Computed values

compound  system  method  remark  result
decomposition of surface-bound RuO4 to surface-bound RuO3 and O on Ru(0001) with 11.8 coadsorbed Si atoms per nm²  1.02 nm² surface supercell  r²SCAN+rVV10//rev-vdW-DF2  the same calculation in rev-vdW-DF2 missed its lab check on clean surfaces' barriers; the layer has a lower arrangement that the search missed; the barrier may be too high, as the path starts above the reactants' lowest state; the saddle has no imaginary mode on a rigid slab; the surface itself rearranges; the layer rearranges into a lower form than its reference  energy of the transition state relative to the gas-phase reactant -9.78 eV
decomposition of surface-bound MoO2Cl2 to surface-bound MoOCl2 and O on Mo(110) with 5.3 coadsorbed Cl atoms per nm²  1.12 nm² surface supercell  r²SCAN+rVV10//rev-vdW-DF2  the same calculation in rev-vdW-DF2 missed its lab check on clean surfaces' barriers; the layer rearranges into a higher form than its reference, and a lower one may exist  energy of the transition state relative to the gas-phase reactant -3.92 eV; energy of the transition state less that on the clean surface, both relative to the gas 1.29 eV
the reaction IrCp(CO)2* → Ir(cyclo[CCHCHCHCH])(CO)2* + H* on Ir(211)  -  rev-vdW-DF2  this method missed its lab check; it probably has a faster way to split  energy of the transition state relative to the gas-phase reactant -4.17 eV
loss of one I atom from adsorbed SiCl3I to the surface, forming SiCl3* and I*, on Si-terminated Mo3Si(110)  -  rev-vdW-DF2  this method missed its lab check; DFT didn't follow the whole path  energy of the transition state relative to the gas-phase reactant -0.63 eV
the reaction Mo(N(CH3)2)4* → Mo(CH3NCH2)(N(CH3)2)3* + H* on Si-terminated hexagonal MoSi2(10-11)  -  RPBE//rev-vdW-DF2  the barrier may be too low, as DFT didn't follow the whole path  energy of the transition state relative to the gas-phase reactant 1.05 eV
the reaction O2* → 2 O* on Rh(111) precovered with 3.0 CH2CHCH2 per nm²  1.01 nm² cell  optB88-vdW//rev-vdW-DF2  the same calculation in rev-vdW-DF2 missed its lab check on clean surfaces' barriers; any barrier to entering the layer is left out  energy of the transition state relative to the gas-phase reactant -1.86 eV
SiCl2F2_ad → SiCl2F_ad + F_ad on TiSi2(021) (C49 phase, Si termination, axes b > c > a)  -  RPBE//rev-vdW-DF2  -  energy of the transition state relative to the gas-phase reactant 1.29 eV
SiH3I* -> SiH3* + I* on PtSi(011) with Si termination, in the b < a < c setting  -  RPBE//rev-vdW-DF2  -  energy of the transition state relative to the gas-phase reactant 0.45 eV